Task: estimate the r2SCAN+rVV10 result for the reaction Si-H* + Ge2H6 → Si-GeH3* + GeH4 on silicon (100) surface, 2×1 dimer reconstruction, with one hydrogen atom on each dimer atom (simulation cell cross-section 1.18 nm²) (remark: not checked against measurements).
Answer: reaction energy (from the separated reactants to the separated products, with the product in its lowest form found) -0.15 eV

Q: What does rev-vdW-DF2 give for the surface reaction BI* + H* → HI* + B* on the Mo(110) surface (remark: not checked against measurements)?
A: The reaction energy with each species adsorbed separately is 1.46 eV.

Task: estimate the rev-vdW-DF2 result for the reaction Ru(EtCp)(dmpd)* → Ru(cyclo[C(CHCH3)CHCHCHCH])(dmpd)* + H* on Ru(0001) (dmpd: 2,4-dimethylpentadienyl) (remark: this method puts whole depositions too far uphill; an adsorbed state has a lower form, perhaps behind a barrier).
Answer: reaction energy with each species adsorbed separately -2.78 eV

Q: What does rev-vdW-DF2 give for the reaction Al(N(CH3)2)(C2H5)2* → Al(N(CH3)2)(C2H5)* + C2H5* on Al/Sc-terminated Al3Sc(111) (remark: this method puts whole depositions too far uphill)?
A: The reaction energy with each species adsorbed separately is -0.15 eV.

Task: estimate the RPBE//r2SCAN+rVV10 result for the etch step *TiCl + *Cl → TiCl2(g) (the Ti is an adatom, and takes Cl from the terrace) on Ti(0001) with 0.8 Cl per nm² on its terrace (1.19 nm² cell) (remark: not checked against measurements; its electronic state is in doubt; r2SCAN+rVV10's magnetism here may be an artefact).
Answer: ΔE_r for forming the adsorbed products, before they desorb 0.20 eV and reaction energy with the product kept adsorbed in its lowest-energy geometry found -0.08 eV

Q: What does RPBE//rev-vdW-DF2 give for the decomposition of adsorbed Si3H8 to adsorbed SiH3SiH2SiH2 and adsorbed H on the silicon-terminated (10-11) face of hexagonal MoSi2 (remark: not checked against measurements; a bond is so stretched that an adsorbate may be little more than its pieces)?
A: The reaction energy with each species adsorbed separately is -0.72 eV.

Q: What does HSE06-D3(BJ)//r2SCAN+rVV10 give for the reaction O-[C4H12NSi]* + HfCp(OMe)3 → O-Hf(C5H5)(OMe)2* + [C4H12NSi]OMe (HfCp(OMe)3 = (cyclopentadienyl)trimethoxohafnium) at a full inhibitor layer of bis(dimethylamino)dimethylsilane (bound by SiMe2(NMe2)2 + H* → SiC4H12N* + C2H7N; 1.7 per nm²) on non-crystalline HfO2 with 6.7 surface OH groups per square nanometer (simulation cell cross-section 1.19 nm²) (remark: not checked against measurements; one patch of a glass that a learned potential made)?
A: The reaction energy from the separated reactants to the adsorbed products is -0.06 eV and the ΔE_rxn (separated reactants → separated products) is 0.09 eV.

Q: What does RPBE//rev-vdW-DF2 give for CH3N(CH3)CHCH(CH3)O(a) → CH3N(CH2)CHCH(CH3)O(a) + H(a) on the Si-terminated (111) face of NiSi2 (remark: not checked against measurements)?
A: The reaction energy with each species adsorbed separately is -0.11 eV.

Q: What does RPBE//rev-vdW-DF2 give for the dissociation of adsorbed Ta(NH)F4 to adsorbed TaF4 and NH on N-terminated ε-TaN(10-11) (remark: this method puts whole depositions too far uphill)?
A: The reaction energy with each species adsorbed separately is -0.39 eV.

Q: What does optB88-vdW//rev-vdW-DF2 give for the elementary step cyclo[CCCH2CH2CCH(O)CH2CH2]* → cyclo[CCCH2CH2CH(O)CCHCH2]* + H* on the Ir(211) surface (remark: not checked against measurements)?
A: The reaction energy with each species adsorbed separately is -0.54 eV.

Task: estimate the rev-vdW-DF2//r2SCAN+rVV10 result for the reaction CoCp2 → C10H9Co* + H* (by C-H scission; CoCp2 = bis(cyclopentadienyl)cobalt) on clean Co(0001) surface (simulation cell cross-section 0.84 nm²) (remark: not checked against measurements).
Answer: reaction energy from the separated reactants to the adsorbed products -1.80 eV

Q: What does RPBE//r2SCAN+rVV10 give for the reaction MoOCl4 → MoOCl2* + Cl* + Cl* (in which further bonds part too) on bare (001) face of TiSi2 in the C54 structure (Strukturbericht notation) (simulation cell cross-section 1.57 nm²) (remark: not checked against measurements; other bonds change too; the slab has a lower form)?
A: The reaction energy from the separated reactants to the adsorbed products is -4.90 eV.

Q: What does RPBE//rev-vdW-DF2 give for the splitting of surface-bound NH2NH into surface-bound NH2N and one hydrogen adatom on the (001) face of beta-Mo2N terminated by molybdenum and nitrogen (remark: not checked against measurements)?
A: The reaction energy with each species adsorbed separately is -0.02 eV.

Task: estimate the rev-vdW-DF2//r2SCAN+rVV10 result for the reaction N-H* + HfCp(NMe2)3 → N-Hf(C5H5)(NMe2)2* + HNMe2 (HfCp(NMe2)3 = (cyclopentadienyl)tris(dimethylamido)hafnium) at a full inhibitor layer of acetylacetone (enol) (bound by Hacac + NH2* → C5H7O2* + NH3; 3.4 per nm²), less one molecule per cell, on amorphous Si3N4 film surface with NH2 and NH site densities of 4.3 and 4.3 nm⁻², respectively (simulation cell cross-section 1.16 nm²) (remark: not checked against measurements; its edge-sharing tetrahedra may be unusually reactive; one patch of a glass that a learned potential made; the slab has a lower form).
Answer: ΔE_rxn (separated reactants → separated products) 0.87 eV

Task: estimate the ωB97M-V//r2SCAN+rVV10 result for the reaction O-H* + O-GaMe2* → (O)2GaMe* + CH4 (later ligand exchange; following O-H* + GaMe3 → O-GaMe2* + CH4; the grafted Ga is bonded to one O and one OH of the surface) on hydroxylated β-Ga2O3(010), with 5.8 terminal OH and 5.8 bridging OH per nm² (1.37 nm² cell) (remark: not checked against measurements).
Answer: net reaction energy to the desorbed, separated products -0.16 eV, reaction energy to the separated products at the best site found -0.33 eV, reaction energy, final state = products on the surface before desorption -0.47 eV and desorption energy of the volatile product 0.31 eV

Task: estimate the RPBE//rev-vdW-DF2 result for the surface step WCl6* + Zn* → WCl5* + ZnCl* on the (110) face of tungsten (remark: this method puts whole depositions too far uphill).
Answer: reaction energy with each species adsorbed separately -2.79 eV

Q: What does optB88-vdW//rev-vdW-DF2 give for the reaction Al(CH3)* + H* → Al* + CH4* on Al-terminated γ-TiAl(110) (remark: this method puts whole depositions too far uphill)?
A: The reaction energy with each species adsorbed separately is 0.96 eV.

Task: estimate the rev-vdW-DF2 result for CH3CH2C(a) → CH3CHC(a) + H(a) on the Si-terminated (10-12) face of TaSi2 (remark: not checked against measurements).
Answer: reaction energy with each species adsorbed separately 0.06 eV

Q: What does rev-vdW-DF2 give for Al(N(CH3)2)3F* → Al(N(CH3)2)3* + F* on the Al/Rh-terminated RhAl(110) surface (remark: this method puts whole depositions too far uphill)?
A: The reaction energy with each species adsorbed separately is 0.41 eV.

Q: What does PBE0-D3(BJ) on r2SCAN+rVV10 geometries give for the reaction Si-OH + HCl → Si-Cl + H2O of one molecule with one Si-OH bond in non-crystalline SiO2 with 1 mol of OH per 6 mol of Si (simulation cell Si36O75H6) (one 1.62 Å bond screened for low product energy, nearest neighbours 4 O for the attacked Si and 1 H plus 1 Si for the leaving O, whose bond angle is 124°) (remark: the same calculation in r2SCAN+rVV10 missed its lab check on reaction energies; the glass is a bond-switching model)?
A: The energy of reaction (referenced to the free gas and pristine glass, with the byproduct desorbed to the gas phase, negative when favorable) is 0.06 eV.

Task: estimate the rev-vdW-DF2 result for the reaction SiClI* → SiCl* + I* on Si-terminated tetragonal WSi2(112) (remark: not checked against measurements).
Answer: reaction energy with each species adsorbed separately -0.26 eV

Task: estimate the r2SCAN+rVV10//rev-vdW-DF2 result for CH3NHCH(a) → CH3NHC(a) + H(a) on the Si-terminated (111) face of CoSi2 (remark: not checked against measurements).
Answer: reaction energy with each species adsorbed separately -0.06 eV

Q: What does HSE06-D3(BJ)//r2SCAN+rVV10 give for the reaction O-H* + Hf(NMe2)4 → O-Hf(NMe2)3* + HNMe2 (Hf(NMe2)4 = tetrakis(dimethylamido)hafnium) at a full inhibitor layer of acetylacetone (enol) (bound by Hacac + OH* → C5H7O2* + H2O; 3.6 per nm²) on non-crystalline Al2O3 with 7.2 surface OH groups per square nanometer (simulation cell cross-section 1.11 nm²) (remark: not checked against measurements; one patch of a glass that a learned potential made; the slab has a lower form)?
A: The ΔE_rxn (separated reactants → separated products) is 0.28 eV.

Q: What does RPBE//rev-vdW-DF2 give for the reaction SiI3N(C(CH3)(NCH3))(CH3)* → SiI2N(C(CH3)(NCH3))(CH3)* + I* on Ru/Si-terminated CsCl-type RuSi(110) (remark: not checked against measurements; a lower, chelated state may have been missed)?
A: The reaction energy with each species adsorbed separately is -2.18 eV.

Task: estimate the rev-vdW-DF2//r2SCAN+rVV10 result for the reaction [C2H3O2]* + Hf(NMe2)4 → NMe2* + [C2H3O2]Hf(NMe2)3* (Hf(NMe2)4 = tetrakis(dimethylamido)hafnium) at a full inhibitor layer of acetic acid (bound by AcOH + OH* → C2H3O2* + H2O; 4.1 per nm²), less one molecule per cell, on amorphous MoO3 with 4.1 OH per nm² (a model of molybdenum's native oxide) (1.46 nm² cell) (remark: not checked against measurements; a structure isn't fully relaxed; one patch of a glass that a learned potential made; the reference layer relaxed to a lower form).
Answer: reaction energy from the separated reactants to the adsorbed products -1.73 eV

Q: What does r2SCAN+rVV10//rev-vdW-DF2 give for the surface step CH2C(O)CHCHCHCH* + O* → CH2C(O)CHCCHCH* + OH* on the (111) face of rhodium (remark: not checked against measurements; the slab's lower magnetic state isn't used)?
A: The reaction energy with each species adsorbed separately is 0.10 eV.

Task: estimate the rev-vdW-DF2 result for the reaction HCN* → CH* + N* on Si-terminated ZrSi2(021) (axes c < a < b) (remark: not checked against measurements).
Answer: reaction energy with each species adsorbed separately -1.09 eV

Task: estimate the r2SCAN+rVV10 result for the reaction Ti-O + H2O → Ti-OH + H-O of one molecule with one Ti-O bond in amorphous-phase TiSi2O6 (attack at Ti with 4 O nearest neighbors, breaking a typical 1.81 Å bond to O, which has 1 Si and 1 Ti as neighbors and a bond angle of 155°) (remark: this method missed its lab check on reaction energies; a learned potential made the glass; the search is unsure in glasses with a metal; the attacked bond doesn't fully break).
Answer: net reaction energy E_rxn (reference: molecule in vacuum and empty glass matrix, negative values favorable) 0.04 eV

Task: estimate the RPBE//rev-vdW-DF2 result for CuH* + H* → Cu* + H2* on Cu(111) (remark: this method puts whole depositions too far uphill).
Answer: reaction energy with each species adsorbed separately -0.08 eV

Task: estimate the optB88-vdW//rev-vdW-DF2 result for the reaction CH3NH2* → CH2NH2* + H* on Al/Ni-terminated NiAl(110) (remark: not checked against measurements).
Answer: reaction energy with each species adsorbed separately 0.71 eV

Q: What does rev-vdW-DF2//r2SCAN+rVV10 give for the reaction O-H* + HfCpCl3 → O-HfCl3* + CpH (HfCpCl3 = trichloro(cyclopentadienyl)hafnium) on hydroxylated monoclinic ZrO2(-111), with 4.5 bridging OH per nm² (1.33 nm² cell) (remark: not checked against measurements)?
A: The reaction energy from the separated reactants to the adsorbed products is -1.85 eV, the ΔE_rxn (separated reactants → separated products) is -1.53 eV and the ΔE_des (gaseous product) is 0.33 eV.

Task: estimate the RPBE//rev-vdW-DF2 result for SiCl3N(CH3)2(a) → SiCl2N(CH3)2(a) + Cl(a) on the Si-terminated (10-12) face of NbSi2 (remark: not checked against measurements).
Answer: reaction energy with each species adsorbed separately -1.10 eV